First-principles data

crystal	symmetry	theory	remark	result
monoclinic K2Pb2S3	C2/m, no. 12	LDA	without LO-TO splitting	ω_max(Γ) 257 cm⁻¹
orthorhombic CN2VZr2	Imm2, no. 44	HSE06	-	calculated bandgap energy 0.0 eV
AuBiO2	C2/m	PBEsol+U	-	hole conductivity effective mass (directional harmonic mean) 1.488 m_0
triclinic Ag2Au3Sn	P1, no. 1	r2SCAN	-	average nearest-neighbor distance around Ag (CN = 12) 2.959 Å